Q: What does rev-vdW-DF2 give for AlB<sub>3</sub>N<sub>2</sub>P<sub>2</sub> [Pmm2]?
A: The energy of formation is -0.27 eV per atom.